Formula, Symmetry, Method, Result
Y4ZrRh5, P4/mmm, r²SCAN, R at λ = 450 nm 33 %; R at λ = 550 nm 41 %; R at λ = 633 nm 52 %; R at λ = 650 nm 54 %
MoO3Cl, P1, r²SCAN+rVV10, energy above hull (E_hull) 86 meV atom⁻¹; atomisation energy per atom 4.80 eV per atom; ρ 3.39 g/cc
Li2PdTeO6, R3, r²SCAN, energy separation ΔE to the next valence band 0.07 eV
Cs3RuF6, C2/m, r²SCAN, Ru local moment 0.65 Bohr magnetons
MoIr2, Cmcm, r²SCAN, theoretical band-gap energy 0.0 eV
Ni2Pt, C2/m, r²SCAN, ρ 14 g/cc
La3Pt2Sn3, Cmcm, r²SCAN, worst-axis resistivity scaling figure of merit ρ0 × λ 64.5 ×10⁻¹⁶ Ω m²
NbIr4Zn3, P4/mmm, r²SCAN, unscreened free-carrier plasma energy ħω_p 4.64 eV; minimum unscreened plasma energy over polarizations 4.42 eV; lowest plasmon energy 16.84 eV; solar absorptance αs (opaque) 47 %; visible light transmittance of a 10 nm film 18 %; hyperbolic spectral bandwidth Δ(ħω) 0.00 eV
RbAgF4, I4/mcm, r²SCAN, energy above hull (E_hull) 9 meV atom⁻¹; atomisation energy per atom 3.10 eV per atom; ρ 4.08 g/cc
MgPt5Bi, P4/mmm, r²SCAN, interband ε2 at 3 eV 13; interband ε2 at 5 eV 5.4
CaCeAg2Cl8, P2/m, HSE, theoretical minimum direct energy gap 1.32 eV; theoretical E_gap with SO coupling 1.24 eV
HfMnAl2, Cmcm, r²SCAN, bulk elastic modulus 117 GPa
Ba2BiGa11O20, Cm, r²SCAN, pressure coefficient of the band gap dE_g/dP 59.5 meV/GPa; theoretical bandgap volume deformation potential αV -5.79 eV; theoretical slope of the minimum direct gap vs. ln(V/V0) -6.03 eV; bulk modulus 97.4 GPa
MoPt6In, P4/mmm, r²SCAN, volume-normalised absorption cross-section of a small spherical particle in water over 400–700 nm 8.7 μm²/μm³; volume-normalised absorption cross-section of a small spherical particle in water over 700–1350 nm 2.8 μm²/μm³
Y2SnGe, P2_1/m, r²SCAN, unscreened free-carrier plasma energy ħω_p 3.57 eV; minimum unscreened plasma energy over polarizations 1.77 eV; lowest plasmon energy 14.36 eV; solar absorptance αs (opaque) 52 %; visible light transmittance of a 10 nm film 28 %; hyperbolic spectral bandwidth Δ(ħω) 0.13 eV
SrPa2N4, Cmcm, HSE, theoretical minimum direct energy gap 1.84 eV; theoretical E_gap with SO coupling 1.65 eV; theoretical smallest same-k valence-to-conduction gap with SOC 1.65 eV
AuBrF2, C2/m, r²SCAN+rVV10, hole effective mass along the b axis 4.2 m₀; mh* (2° from a) 4.3 m₀; hole effective mass at 2° from the c* axis 11 m₀
Sr2Cu2CoO7, P1, r²SCAN+U, mean Bader basin volume V_Bader of Sr 15.4 Å³; mean Bader basin volume V_Bader of Cu 9.3 Å³; mean Bader basin volume V_Bader of Co 9.9 Å³; mean Bader basin volume V_Bader of O 13.2 Å³
V2Co3Rh3, Pmmm, r²SCAN, magnetic moment 0.4 μ_B/atom
Ti6CrRu5, Immm, r²SCAN, Drude plasma frequency 4.12 eV; r.m.s. Fermi speed 4.12 ×10⁵ m/s; resistivity–mean free path product (ρλ) 14.5 ×10⁻¹⁶ Ω m²; lowest plasma frequency ωp 3.97 eV; maximum plasma frequency 4.26 eV; ρ × λ (best axis) 13.7 ×10⁻¹⁶ Ω m²
BiMg2O2(AsO4), Cmcm, r²SCAN, a-axis hole effective mass 1.6 m₀; effective hole mass along the crystallographic c axis 4.5 m₀; hole effective mass along the b axis 17 m₀
Pd2RhS2, Ibam, r²SCAN, worst-axis resistivity scaling figure of merit ρ0 × λ 26.0 ×10⁻¹⁶ Ω m²
Ca4Ag2Sn, R-3m, r²SCAN, unscreened free-carrier plasma energy ħω_p 3.16 eV; minimum unscreened plasma energy over polarizations 3.06 eV; lowest plasmon energy 10.51 eV; LSPR quality factor −ε′/ε″ (λ = 633 nm) 0.47; solar absorptance αs (opaque) 41 %; visible light transmittance of a 10 nm film 35 %
AuTa2S4, Imm2, r²SCAN, worst-axis resistivity scaling figure of merit ρ0 × λ 39.3 ×10⁻¹⁶ Ω m²